Calculated properties

Q: What does PW91 give for Mo3NbAs4 (space group #6) ((001) plane strained biaxially by -1%)?
A: The density of states N(E) averaged over approximately EF ± 0.2 eV is 0.582 states/eV per atom.

Task: estimate the PBE+D3(BJ) result for indium antimonide (space group #129) (remark: doubtful).
Answer: density of states N(E) averaged over approximately EF ± 0.2 eV 0.325 states/eV per atom, Fermi-surface average of vF 6.335 10⁵ m/s, Drude ħω_p (c-axis component) 3.211 eV, directionally averaged resistivity–mean free path product 25.19 10⁻¹⁶ Ω m² and (ρλ)_c 31.57 10⁻¹⁶ Ω m²

Task: estimate the PBE result for NiCuAl2 (space group P4/mmm) (-1% biaxial strain in the (001) plane).
Answer: density of states N(E) averaged over approximately EF ± 0.2 eV 0.221 states/eV per atom, E_strained − E_unstrained 1.331 meV per atom and avg. in-plane stress (+ = tension) -1.444 GPa

Task: estimate the PBEsol result for AlAg (space group #166) (uniaxial [1-100] strain of -3%, laterally clamped).
Answer: density of states N(E) averaged over approximately EF ± 0.2 eV 0.323 states/eV per atom, E_strained − E_unstrained 6.030 meV per atom and longitudinal stress in uniaxial tension (+) or compression (−) -4.458 GPa

Task: estimate the LDA result for ordered Sn0.5Si0.5C (space group #25) (at the lattice parameters of GeSiC2).
Answer: density of states N(E) averaged over approximately EF ± 0.2 eV 0.202 states/eV per atom and Fermi-surface average of vF 7.889 10⁵ m/s

Q: What does r2SCAN give for Ta2ZrC3 (space group Immm)?
A: The density of states N(E) averaged over approximately EF ± 0.2 eV is 0.276 states/eV per atom.

Task: estimate the LDA result for Ga2MgAs2 (space group #166).
Answer: density of states N(E) averaged over approximately EF ± 0.2 eV 0.086 states/eV per atom

Q: What does r2SCAN give for BaAlSn (space group P-6m2) (on the lattice of BaAlGe)?
A: The density of states N(E) averaged over approximately EF ± 0.2 eV is 0.434 states/eV per atom, the Fermi-surface average of vF is 5.296 10⁵ m/s, the isotropic shear modulus μ (Hill approximation) is 41.32 GPa, the modulus of elasticity (Hill average) is 104.4 GPa, the second-order elastic constant C11 is 159.6 GPa and the second-order elastic constant C12 is 75.56 GPa.

Q: What does PBE give for ordered Sn0.625Ge0.375 (space group #215)?
A: The density of states N(E) averaged over approximately EF ± 0.2 eV is 0.077 states/eV per atom, the isotropic shear modulus μ (Hill approximation) is 25.70 GPa, the modulus of elasticity (Hill average) is 64.23 GPa, the second-order elastic constant C11 is 67.36 GPa, the second-order elastic constant C12 is 30.47 GPa and the second-order elastic constant C44 is 32.09 GPa.

Q: What does r2SCAN give for RbN2 (space group I4/mmm) (+1.5% biaxial strain in the (100) plane, other dimensions held)?
A: The density of states N(E) averaged over approximately EF ± 0.2 eV is 0.691 states/eV per atom, the Fermi-surface average of vF is 3.175 10⁵ m/s, the E_strained − E_unstrained is 1.249 meV per atom and the avg. in-plane stress (+ = tension) is 0.836 GPa.

Task: estimate the rev-vdW-DF2 result for 1T-titanium diselenide ((0001) plane strained biaxially by -1.6%).
Answer: density of states N(E) averaged over approximately EF ± 0.2 eV 0.322 states/eV per atom, Fermi-surface average of vF 4.124 10⁵ m/s, E_strained − E_unstrained 4.894 meV per atom and avg. in-plane stress (+ = tension) -2.101 GPa

Task: estimate the LDA result for RuZr2N3 (space group #164).
Answer: density of states N(E) averaged over approximately EF ± 0.2 eV 0.347 states/eV per atom

Q: What does revTPSS give for CuRh (space group #65) (under 6 GPa)?
A: The density of states N(E) averaged over approximately EF ± 0.2 eV is 1.217 states/eV per atom and the Fermi-surface average of vF is 3.570 10⁵ m/s.

Q: What does PBE+D3(BJ) give for Ti3S4Te2 (space group #164)?
A: The density of states N(E) averaged over approximately EF ± 0.2 eV is 0.412 states/eV per atom.

Q: What does PW91 give for NiCoSi4 (space group #166) ((0001) plane strained biaxially by +1%)?
A: The density of states N(E) averaged over approximately EF ± 0.2 eV is 0.188 states/eV per atom.

Q: What does LDA give for Pb2Sn2CGe3 (space group #160)?
A: The density of states N(E) averaged over approximately EF ± 0.2 eV is 0.116 states/eV per atom.